Calculated properties

[DFT-PBE] SiGe (R3m) (remark: doubtful): one-third of the trace of the high-frequency dielectric tensor = 14.85, n_∞ (orientational average) = 3.854
[rev-vdW-DF2] ordered NiSe0.25Te0.75 (P4mm, no. 99): ΔE_f = -0.18 eV/atom
[WC] O8Rb3Ta (I-42m, no. 121): calculated band gap = 3.22 eV
[CHGNet 0.3.0 (machine-learned potential)] Bi2CaO4 (Imma, no. 74): energy per atom referenced to the R3m structure = -11.00 meV/atom
[MACE-MPA-0 (machine-learned potential)] HfO8TiV2 (Cm, no. 8) (remark: without LO-TO splitting): highest phonon wavenumber at q = 0 (without LO–TO splitting) = 833 1/cm
[DFT (LDA)] ordered Hf0.5Zr0.5N (P-6m2, no. 187), +1.6% isotropic strain within the (0001) plane: out-of-plane strain ε_⊥ for the (0001) orientation = -0.722 %
[DFT-PBEsol] ordered Hf0.25Zr0.75O2 (P-4m2, no. 115), +0.5% isotropic strain within the (001) plane: lattice parameter a = 3.596 Å, lattice constant c = 10.31 Å, ρ = 7.228 g/cm3, average nearest-neighbour interatomic distance = 2.077 Å, shortest O nearest-neighbour distance = 2.069 Å, longest O bond length in the first coordination shell = 2.080 Å
[PET-OMat-S+D3(BJ) (machine-learned potential)] YAlN2 (P3m1): cell volume per atom = 14.1 Å³ per atom
[revPBE] CuIr (R-3m, no. 166): cell volume per atom = 13.7 Å³ per atom
[DFT-r2SCAN] ordered Hf0.75Zr0.25Se2, 2D slab: conduction-band effective mass = 0.36 m_0
[PET-OMat-S (machine-learned potential)] ordered InP0.5As0.5 (P-4m2, no. 115) (remark: without LO-TO splitting): highest phonon wavenumber at q = 0 (without LO–TO splitting) = 281 1/cm
[PET-MAD-S 1.6 (machine-learned potential)] GeHf2Si3Ti2 (Pm, no. 6): ΔE_f = -0.77 eV/atom
[vdW-DF-C09] Mo2N4TaW (P3m1, no. 156): near-Fermi-level density of states (DOS, window half-width ≈ 0.4 eV) = 0.408 states/eV per atom
[DFT-r2SCAN] NbSi7C8 (Cm): ρ = 3.694 g/cm3, average nearest-neighbour interatomic distance = 1.897 Å, lattice parameter a = 21.34 Å, lattice parameter b = 3.102 Å, lattice constant c = 5.414 Å, interaxial angle β in the conventional cell = 104.6 °
[PET-OMat-S (machine-learned potential)] InNi2Sb (Pmn21, no. 31): ΔE_f = -0.14 eV/atom
[DFT-PBEsol] Y3CH5 (P-62m, no. 189): ΔE_f = -0.26 eV/atom